At the DFT-HSE06 level, a neutral Te vacancy (V_Te) in orthorhombic Y4As3Te (Pmmm) (32-atom cell) shows a DOS within ~0.4 eV of E_F of 0.227 states/eV per atom. At the rMS-RPBEl level, a neutral Te-on-Ag antisite (Te_Ag) (site 1 of 3) in monoclinic Ag5BiTe6 (C2/m) (36-atom cell) shows a DOS within ~0.4 eV of E_F of 0.487 states/eV per atom.